First-principles data

RbRuN6H18Cl4O8 (space group R-3); r²SCAN+rVV10; nearest neighbours (N–H): 1.02 Å; nearest neighbours (O–Cl): 1.45 Å; nearest neighbours (Ru–N): 2.11 Å; nearest neighbours (H–Cl): 2.35 Å; nearest neighbours (Rb–O): 2.90 Å
VNp2Cl8 (space group C2/m); r²SCAN+U+rVV10; other spins edge below the valence band top: 0.16 eV; other spins edge above the conduction band bottom: 0.77 eV
Ba7Sb3O2 (space group I4/mmm); r²SCAN+rVV10; computed band gap with spin-orbit coupling: 0.00 eV
InPtIrSc (space group I-4m2); r2SCAN meta-GGA; electrons per atom (filled shells, In 5s): 1.2; band centre from the Fermi level (filled shells, In 5s): -6.80 eV; electrons per atom (filled shells, In 5p): 2.3; band centre from the Fermi level (filled shells, In 5p): -3.88 eV